First-principles data

At the ωB97M-V/SMD//B3LYP-D4 level, the third transition state in the aqueous oxidation of the Ge-Te bond of GeH2(OH)-TeGeH3 (a cluster model of GeTe) by H2O2 (3 further explicit waters, etchant at 1 mol/L, multistep oxidation; at this point: Te-O forms and 2 H transfers) shows a Wiberg bond order (WBO) of the germanium–tellurium bond to the leaving group of 0.83, a q_IAO(central Ge) of 0.81 e and a charge of the departing Te atom in the intrinsic atomic orbital basis of 0.88 e.
At the ωB97M-V/SMD//B3LYP-D4 level, the second transition state in the aqueous oxidation of the Ge-Te bond of GeH2(OH)-TeGeH3 (a cluster model of GeTe) by H2O2 (3 further explicit waters, etchant at 1 mol/L, multistep oxidation; at this point: 2 H transfers) shows a Wiberg bond order (WBO) of the germanium–tellurium bond to the leaving group of 0.82, a q_IAO(central Ge) of 0.81 e and a charge of the departing Te atom in the intrinsic atomic orbital basis of 0.86 e.
According to ωB97M-V/SMD//B3LYP-D4, the transition state in the aqueous cleavage of the Ge-Te bond of GeH2(OH)-TeGeH3 (a cluster model of GeTe) by HCl (3 further explicit waters, etchant at 1 mol/L, its parts already together, direct path with no adduct; at this point: Ge-Cl forms and Ge-Te breaks) has a Wiberg bond order (WBO) of the germanium–tellurium bond to the leaving group of 0.43, a q_IAO(central Ge) of 0.87 e, a charge of the departing Te atom in the intrinsic atomic orbital basis of -0.57 e and a Wiberg bond index (WBI) for the incipient Ge–Cl bond of 0.60.
At the ωB97M-V/SMD//B3LYP-D4 level, the first intermediate in the aqueous oxidation of the Ge-Te bond of GeH2(OH)-TeGeH3 (a cluster model of GeTe) by H2O2 (3 further explicit waters, etchant at 1 mol/L, multistep oxidation; at this point: with the bond whole after the oxidant has split) shows a Wiberg bond order (WBO) of the germanium–tellurium bond to the leaving group of 0.80, a q_IAO(central Ge) of 0.82 e and a charge of the departing Te atom in the intrinsic atomic orbital basis of 0.85 e.
At the ωB97M-V/SMD//B3LYP-D4 level, the second transition state in the aqueous cleavage of the Ge-Te bond of GeH2(OH)-TeGeH3 (a cluster model of GeTe) by acid hydrolysis with H3O⁺ (3 further explicit waters, etchant at 1 mol/L, direct path with no adduct; at this point: Ge-O forms and Ge-Te breaks) shows a Wiberg bond order (WBO) of the germanium–tellurium bond to the leaving group of 0.79, a q_IAO(central Ge) of 0.85 e, a charge of the departing Te atom in the intrinsic atomic orbital basis of 0.39 e and a Wiberg bond index (WBI) for the incipient Ge–O bond of 0.07.